DFT results

## PtCoNi2Al4 (space group Amm2)
PET-OMat-S (machine-learned potential) results
remark: without LO-TO splitting
highest phonon wavenumber at q = 0 (without LO–TO splitting): 377 cm⁻¹

## MnNi7 (space group Im-3m)
PET-OMat-S (machine-learned potential) results
remark: without LO-TO splitting
highest phonon wavenumber at q = 0 (without LO–TO splitting): 295 cm⁻¹